Computed values

Crystal; Symmetry; Case; Method; Result
Au2BrI; P-421m; -1% uniaxial strain along [110]; HSE06+D3(BJ); "computed smallest direct gap 2.656 eV; energy relative to the unstrained cell 0.167 meV/atom; uniaxial stress, positive in tension -0.191 GPa"
Rb2ZrF6; Fm-3m; -; HSE06; computed band gap 9.19 eV